We ran PET-MAD-S 1.6 (machine-learned potential) on the (11-20) facet of ScCaSe2 (R-3m, no. 166) (3.9 Å film) and found that its specific surface energy is 0.8 J/m^2.
We ran DFT (LDA) on the (101) surface of SrBe2N2 (I4/mcm) (8.9 Å film) (remark: doubtful: it includes the strain energy of another functional's geometry) and found that its specific surface energy is 1.6 J/m^2.
When the (110) facet of AlLa2Mg (P4/mmm, no. 123) (8.0 Å film) is calculated with PET-MAD-S 1.6 (machine-learned potential), the specific surface energy is 0.8 J/m^2.
When the (100) facet of BiSn2Ga2 (P4/mbm, no. 127) (8.5 Å film) is calculated with hybrid DFT (HSE06) (remark: doubtful: it includes the strain energy of another functional's geometry), the specific surface energy is 0.4 J/m^2.
We ran HISS on the (010) facet of Ti2WHfO8 (Cmmm, no. 65) (10.0 Å film) (remark: doubtful: it includes the strain energy of another functional's geometry) and found that its specific surface energy is 0.7 J/m^2.
When the (11-20) facet of ordered Rb0.5K2.5P (P3m1, no. 156) (11.3 Å film) is calculated with HISS (remark: doubtful: it includes the strain energy of another functional's geometry), the specific surface energy is 0.3 J/m^2.
When the (100) surface of SrY4Se5 (C2/m) (11.8 Å film) is calculated with BEEF-vdW (remark: doubtful: it includes the strain energy of another functional's geometry), the specific surface energy is 0.9 J/m^2.
When the (100) facet of Ni2Fe3Mn2 (C2/m, no. 12) (9.9 Å film) is calculated with SCAN+rVV10 (remark: not the ground state; doubtful: it includes the strain energy of another functional's geometry), the specific surface energy is 2.2 J/m^2.
When the (11-20) facet of ordered Cd0.8Hg0.2S0.4Se0.6 (R3m, no. 160) (8.5 Å film) is calculated with BLYP (remark: doubtful: it includes the strain energy of another functional's geometry), the specific surface energy is 0.2 J/m^2.
We ran hybrid DFT (HSE06) on the (10-10) facet of Ni2YMgSi2 (P-3m1, no. 164) (13.9 Å film) (remark: doubtful: it includes the strain energy of another functional's geometry) and found that its specific surface energy is 2.0 J/m^2.
When the (100) facet of MnCr2V (I4/mmm, no. 139) (10.0 Å film) is calculated with hybrid DFT (HSE06) (remark: doubtful: it includes the strain energy of another functional's geometry), the specific surface energy is 3.7 J/m^2.
When the (010) facet of AlWO4 (P2_1/c, no. 14) (4.5 Å film) is calculated with TM (remark: doubtful: it includes the strain energy of another functional's geometry), the specific surface energy is 1.2 J/m^2.